V<sub>3</sub>IrNi<sub>3</sub>Si<sub>5</sub> (#160) by DFT (PBEsol) => volume per atom 14 Å³ per atom
C<sub>4</sub>HClN<sub>2</sub>S<sub>2</sub> (#14), 0.5 GPa by rVV10 => calculated band gap 1.5 eV
ScNi<sub>2</sub>TaO<sub>6</sub> (#146) by PBEsol+U => calculated band gap 3.6 eV
CsRbIrCl4Br2 (I-4m2), +2.4% biaxial strain in the (001) plane by DFT (PBEsol) => magnetization M 0.1 μB/atom
Pd<sub>9</sub>NiAg<sub>2</sub> (#123), biaxially strained by -2% in the (001) plane by MACE-MPA-0 (machine-learned potential) => total energy per atom referenced to zero strain 5.140 meV atom⁻¹, average of the two in-plane principal stresses (tension taken as positive) -2.833 GPa
BeLi2SiTe4 (I-42m) by r2SCAN meta-GGA => calculated lowest direct band-gap energy E<sub>dir</sub> 1.108 eV
AgPd2Zn (Fm-3m), on the lattice of MgPd2Zn by r2SCAN meta-GGA => average nearest-neighbour interatomic distance 2.671 Å, average Ag-site bond length (8 nearest neighbors) 2.671 Å
SrLiSeF (P4/nmm) by PET-MAD-S 1.6 (machine-learned potential) => minimum optical phonon frequency ω<sub>min</sub> at the Γ point (imaginary modes negative) 82.95 cm^-1